Simulation summary

- single Ru adatom on F-terminated Si(111) (one F per surface Si atom): r²SCAN+rVV10 (remark: an idealized termination) shortest adatom–Si bond length at the saddle point of the hop with the lowest activation energy 2.17 Å, hTS of the easiest hop (zero at the clean surface's outermost atom) -0.44 Å, unsigned Hirshfeld spin moment of the adatom in the transition state for the easiest hop 1.12 μB